First-principles data

CsLiOs2O6 [P63/mmc] / DFT-r2SCAN / net spin moment 0.00 μ_B/atom
Sr2FeO4 [I4/mmm] / r2SCAN+rVV10 / density 5.43 g/cm³ / signed distance to the hull of all other phases (positive above) -21 meV per atom / energy of cohesion 5.48 eV per atom / density of states at the Fermi level 0.11 per eV per atom
orthorhombic NaSCN [No. 62] / DFT-r2SCAN / calculated minimum vertical gap between the valence and conduction bands 4.69 eV
ZnFeO2 [C2/m] / r2SCAN+U / ΔH$_f$ -1.50 eV per atom
orthorhombic Ba$_2$MnBi$_2$ intermetallic [No. 72] / DFT-r2SCAN / ΔH$_f$ -0.92 eV per atom
tetragonal strontium palladium germanide (SrPd$_2$Ge$_2$) [No. 139] / DFT-PBEsol / density 7.62 g/cm³ / density of states at the Fermi level 0.56 per eV per atom
triclinic lithium lutetium oxide (LiLu$_3$O$_5$) [No. 2] / DFT-HSE06 / atomic volume 13.1 A^3/atom
MgAl2H8 [P2] / G0W0@r2SCAN, before the exciton / calculated G₀W₀ quasiparticle gap (excitonic effects neglected) 6.15 eV
KBa2Te2 [P4/nmm] / r2SCAN+rVV10 / net spin moment 0.00 μ_B/atom
NaCl3 [Cmcm] / DFT-r2SCAN / atomic volume 26.0 A^3/atom
orthorhombic scandium nickel germanide (Sc$_2$NiGe) [No. 38] / DFT-PBE / net spin moment 0.00 μ_B/atom
monoclinic cesium neptunium oxide (CsNp$_2$O$_7$) [No. 7] / DFT-r2SCAN / net spin moment 0.00 μ_B/atom
rhombohedral Co$_9$Ni intermetallic [No. 166] / DFT-r2SCAN / density 9.14 g/cm³ / signed distance to the hull of all other phases (positive above) 22 meV per atom / energy of cohesion 4.71 eV per atom / density of states at the Fermi level 0.81 per eV per atom
Li2Mn3SbO8 [C2/m] / r2SCAN+U / ΔH$_f$ -2.02 eV per atom
orthorhombic cobalt beryllium boride (CoBeB) [No. 33] / DFT-r2SCAN / density 5.67 g/cm³ / energy of cohesion 5.02 eV per atom / density of states at the Fermi level 0.103 per eV per atom
orthorhombic potassium sodium aluminum hydride (K$_6$Na$_5$Al$_3$H$_{18}$) [No. 65] / DFT-r2SCAN / calculated electronic band gap 0.82 eV